Calculated properties

| compound | symmetry | theory | permittivity at 633 nm (ε1) | permittivity at 633 nm (ε2) |
|---|---|---|---|---|
| ThIn | Pbcm, orthorhombic | DFT (r2SCAN) | -5.2 | 28 |
| CaMg8Ir4 | I4/mmm, tetragonal | DFT (r2SCAN) | -2.7 | 12 |
| AgAu5Ga2 | Immm | DFT (r2SCAN) | -17 | 13 |
| V3Zn | Cmmm, orthorhombic | DFT (r2SCAN) | 0.95 | 23 |
| LaPtAlSi2 | I4mm, tetragonal | DFT (r2SCAN) | 0.04 | 23 |
| Ba4Nb3VO12 | Im-3m, cubic | r2SCAN+U | 0.92 | 2.1 |
| Re2SbO6 | C2/c, monoclinic | DFT (r2SCAN) | 1.9 | 5.2 |
| Pd8Zn2Se | P4/mmm, tetragonal | DFT (r2SCAN) | -10 | 21 |
| CaAg4Ga2 | P42/mnm | DFT (r2SCAN) | -14 | 13 |
| Mg8PtAu2 | C2/m, monoclinic | DFT (r2SCAN) | -13 | 19 |
| SrLaZnGa | F-43m, cubic | DFT (r2SCAN) | -6.1 | 28 |
| V4Mo3Rh | Pmmm, orthorhombic | DFT (r2SCAN) | -8.6 | 32 |
| Y2IrIn | P4/mmm, tetragonal | DFT (r2SCAN) | -1.8 | 14 |
| Sc2ZrZn8 | Immm | DFT (r2SCAN) | 0.95 | 22 |
| Y2NiPd | Pmn21 | DFT (r2SCAN) | -3.0 | 19 |
| Mn2VGe | Fm-3m, cubic | DFT (r2SCAN) | 7.7 | 28 |
| YCuP | P-6m2 | DFT (r2SCAN) | 17 | 17 |
| SrPt2Al | Pnma | DFT (r2SCAN) | -1.8 | 19 |
| Ba4Pt3Zn | Pmm2, orthorhombic | DFT (r2SCAN) | 3.6 | 14 |
| Nb3Ru | Fm-3m, cubic | DFT (r2SCAN) | -9.9 | 32 |
| La3RhSn5 | P-62m, hexagonal | DFT (r2SCAN) | 0.91 | 19 |
| Mg2Pd3Cu3 | Pmmm, orthorhombic | DFT (r2SCAN) | -9.5 | 18 |
| BaLa3S4 | P63/mmc, hexagonal | r2SCAN+rVV10 | -0.89 | 1.5 |
| YZr2NiCu2Al3 | Amm2 | DFT (r2SCAN) | 0.73 | 20 |